Computed values

Compound	Symmetry	Theory	Bulk modulus [GPa]
monoclinic InWO$_{2}$	C2/m	r²SCAN+U	94
C24H20N2O12	P-1	r²SCAN+rVV10	23